First-principles data

Sr-Ag compound Sr$_{2}$Ag (Pnnm, no. 58), under an applied pressure of 1 GPa / PBEsol / D(E) averaged from about 0.2 eV below to about 0.2 eV above E$_{F}$ 0.692 states/eV per atom
Ti2Al (P63/mmc) / vdW-DF3-opt2 / D(E) averaged from about 0.2 eV below to about 0.2 eV above E$_{F}$ 1.141 states/eV per atom
Ti-Cu-Al compound TiCuAl$_{2}$ (P4/mmm, no. 123) / PBEsol / D(E) averaged from about 0.2 eV below to about 0.2 eV above E$_{F}$ 0.464 states/eV per atom / average v$_{F}$ 4.566 10⁵ m/s / Voigt–Reuss–Hill shear modulus 81.22 GPa / Hill-averaged Young's modulus 200.6 GPa / elastic tensor component C$_{11}$ 214.2 GPa / elastic tensor component C$_{12}$ 79.14 GPa
Cu2HgSnSe3Te (Cm), -0.5% biaxial strain in the (010) plane / PBEsol / D(E) averaged from about 0.2 eV below to about 0.2 eV above E$_{F}$ 0.089 states/eV per atom / strain energy 0.377 meV atom⁻¹ / average of the two in-plane principal stresses (tension taken as positive) -0.467 GPa
BaSrZn4 (P6/mmm) / WC / D(E) averaged from about 0.2 eV below to about 0.2 eV above E$_{F}$ 0.800 states/eV per atom
Ca-Ru-Ga compound CaRu$_{2}$Ga$_{3}$ (P6/mmm, no. 191) / HSE06 / D(E) averaged from about 0.2 eV below to about 0.2 eV above E$_{F}$ 0.458 states/eV per atom
VCoGe (vanadium cobalt germanide) (P6$_{3}$/mmc, no. 194), (0001) in-plane biaxial strain of -0.8% / rSCAN (remark: doubtful: the average over energy may be far from the value at the Fermi level itself, and can even change the other way) / D(E) averaged from about 0.2 eV below to about 0.2 eV above E$_{F}$ 0.981 states/eV per atom
orthorhombic copper germanium selenide / r2SCAN+D3(BJ) / D(E) averaged from about 0.2 eV below to about 0.2 eV above E$_{F}$ 0.126 states/eV per atom